Computed values

| Crystal | Symmetry | System | Functional | Remark | Result |
|---|---|---|---|---|---|
| ordered GaP0.5As0.5 | - | slab cut parallel to the (110) plane, around 10 angstroms thick, outermost arsenic swapped out for nitrogen | DFT-r2SCAN | doubtful: the cells may differ in a second way, such as a distortion that only some of them made, so their differences needn't come from the stated change | electron affinity 4.34 eV |
| orthorhombic HfCoSi | Pnma | W replacing Hf, W doping level: 25% | DFT-PBEsol | - | density of states within about 0.4 eV of the Fermi level 0.608 states/eV per atom |
| monoclinic Hf4Zr3CN6 | Cm | F replacing N (site 6 of 6), substitution level 1/18 | DFT-HSE06 | - | density of states within about 0.4 eV of the Fermi level 0.260 states/eV per atom |
| tetragonal La2Ir2Pt2P3 | I-4m2 | - | HSE12 | - | density of states within about 0.4 eV of the Fermi level 0.220 states/eV per atom |
| trigonal ordered NbW0.5Mo0.5Se4 | P3m1 | Bi replacing Nb (site 1 of 2), substitution level 1/8 | BEEF-vdW | - | density of states within about 0.4 eV of the Fermi level 0.342 states/eV per atom |
| ordered InP0.5Sb0.5 | - | slab cut parallel to the (110) plane, around 9 angstroms thick, outermost phosphorus swapped out for arsenic | HISS | - | calculated smallest direct gap 1.845 eV |
| rhombohedral KScSe2(11-20) surface | R-3m | d_slab = 9.9 Å | DFT-r2SCAN | - | surface energy 0.57 J/m² |
| Ru4CoAu4 | I4/mmm | - | HSEsol | - | calculated band gap 0.00 eV |
| L12 NbRu3 | Pm-3m | Li replacing Ru, substitution level 1/24 | r2SCAN+D3(BJ) | - | substitution energy 0.86 eV |
| hexagonal Y3RhPd2Ga3 | P-62m | - | DFT-r2SCAN | - | energy of formation -0.93 eV per atom |
| rhombohedral Ba3Au2In7 | R-3m | - | DFT-r2SCAN | - | density of states within about 0.4 eV of the Fermi level 0.468 states/eV per atom |
| monoclinic ordered Hf0.5Zr0.5N | C2/m | - | DFT-PBEsol | - | volume 11.6 Å³ per atom |